Calculated properties

PBEsol predicts that AlGa₅N₆ [#146] has a B0 of 191 GPa.